Simulation summary

[HISS] an O vacancy with added Cl near the interface of amorphous HfO2 on amorphous In2O3, 2.0 Å into the amorphous HfO2 from interface 1 (remark: one site in one model; a metastable level in HSE06; includes a wider rearrangement of the stack; the same calculation in HSE06 missed its lab check): transition level above valence band of amorphous In2O3 (+3/+2) = 2.45 eV